compound	case	method	remark	result
bare Si(100) in the p(2×2) buckled-dimer reconstruction	surface Si atom (bonded to 3 Si, and to O of the adsorbate; 0.4 Å below the adsorbate-free surface's top heavy atom) beside reacted W(CO)6 (split into C5O5W (on Si) and CO (on Si)), areal coverage of 0.85 per square nanometer	PBEsol ΔSCF on r²SCAN+rVV10 geometries	its lab check passed, but had no case like this; other products may be lower	BE(Si 2p3/2) relative to E_vac of the surface prior to adsorption (single-line experimental calibration) 105.23 eV; E_B(Si 2p3/2) − E_B(substrate Si 2p3/2) 0.89 eV
clean NiSi(010) (Pnma setting, b the shortest axis)	surface Si atom (bonded to 4 Ni and Si, and to Cl and Mo of the adsorbate; 0.2 Å above the adsorbate-free surface's top heavy atom) beside intact adsorbed MoOCl4, areal coverage of 0.89 per square nanometer	PBEsol ΔSCF on r²SCAN+rVV10 geometries	its lab check passed, but had no case like this; the thin slab distorts; the surface is metastable, as it has a lower form; at best metastable, as a reacted form is lower	Fermi-referenced Si 2p3/2 XPS binding energy calibrated to a single measured peak 99.95 eV; E_B(Si 2p3/2) − E_B(substrate Si 2p3/2) 0.19 eV
non-crystalline Si3N4 functionalized with NH2 at 4.3 groups/nm² and NH at 4.3 groups/nm²	surface Si atom (bonded to 3 N, and to Br of the adsorbate; 1.3 Å below the adsorbate-free surface's top heavy atom) beside reacted HfBr4 (split into Br3Hf (on N) and Br (on Si)), areal coverage of 0.86 per square nanometer	PBEsol ΔSCF on r²SCAN+rVV10 geometries	its lab check passed, but had no case like this; one small patch, and a learned potential made the glass; the surface is metastable, as it has a lower form; other products may be lower	BE(Si 2p3/2) relative to E_vac of the surface prior to adsorption (single-line experimental calibration) 105.66 eV; E_B(Si 2p3/2) − E_B(substrate Si 2p3/2) 0.56 eV
clean (0001)-oriented α-Al2O3 surface	Si atom (bonded to 3 O of the surface) of reacted SiH2 (split into Si (on O) and 2 × H (on Al)), areal coverage of 0.73 per square nanometer	HSE06 ΔSCF on r²SCAN+rVV10 geometries	its lab check passed, but had no case like this; other products may be lower	BE(Si 2p3/2) relative to E_vac of the surface prior to adsorption (single-line experimental calibration) 106.45 eV
gaseous chlorotrimethylsilane (SiMe3Cl)	Si atom (bonded to 3 C and Cl), one molecule in free space	HSE06 ΔSCF on r²SCAN+rVV10 geometries	-	Si 2p3/2 BE (vs. E_vac, one-point calibration to experiment) 106.95 eV; ΔBE(Si 2p3/2) vs. gas-phase SiH4 (reference Si bonded to 4 H) -0.15 eV
bare (001) surface of C54-TiSi2	surface Si atom (bonded to 3 Si and 4 Ti, and to N of the adsorbate; level with the adsorbate-free surface's top heavy atom) beside intact adsorbed benzotriazole, areal coverage of 0.64 per square nanometer	PBEsol ΔSCF on r²SCAN+rVV10 geometries	its lab check passed, but had no case like this; the thin slab distorts; the surface is metastable, as it has a lower form	Fermi-referenced Si 2p3/2 XPS binding energy calibrated to a single measured peak 99.71 eV; E_B(Si 2p3/2) − E_B(substrate Si 2p3/2) 0.55 eV
amorphous SiO2 with 4.1 Si-CH3 per nm²	surface Si atom (bonded to 2 O and C, and to O of the adsorbate; 1.5 Å below the adsorbate-free surface's top heavy atom) beside adsorbed atomic O, coverage 0.69 per nm²	HSE06 ΔSCF on r²SCAN+rVV10 geometries	its lab check passed, but had no case like this; one small patch, and a learned potential made the glass; at best metastable, as a reacted form is lower; a bond of the surface opens	BE(Si 2p3/2) relative to E_vac of the surface prior to adsorption (single-line experimental calibration) 107.43 eV; E_B(Si 2p3/2) − E_B(substrate Si 2p3/2) -0.67 eV
uncovered (111) face of CoSi2 with a terminal silicon–cobalt–silicon trilayer	surface Si atom (bonded to 3 Co and 2 Si, and to N of the adsorbate; 0.1 Å above the adsorbate-free surface's top heavy atom) beside intact adsorbed Sn(NMe2)4, areal coverage of 0.91 per square nanometer	PBEsol ΔSCF on r²SCAN+rVV10 geometries	its lab check passed, but had no case like this; partly dissociated, with a bond stretched by over 18%; at best metastable, as a reacted form is lower	Fermi-referenced Si 2p3/2 XPS binding energy calibrated to a single measured peak 99.67 eV; E_B(Si 2p3/2) − E_B(substrate Si 2p3/2) 0.09 eV